1. InGaZnO₄ [P2/m, No. 10], pair made of the oxygen self-interstitial and a hydrogen interstitial defect (Oᵢ–Hᵢ), Ga and Zn ordered in rows, charge +1, on the O site with 1 Ga at 1.94 Å and 3 In at 2.21 to 2.23 Å: r²SCAN (remark: such values missed their lab check, which had only other elements) Zn 2p binding energy shift relative to defect-free bulk in the initial-state approximation (single atom 4.1 Å from the defect centre) 0.65 eV